Simulation summary

compound	space group	method	volume per atom [Å³/atom]
Ge2KPt3	Cmcm	DFT (r2SCAN)	21.1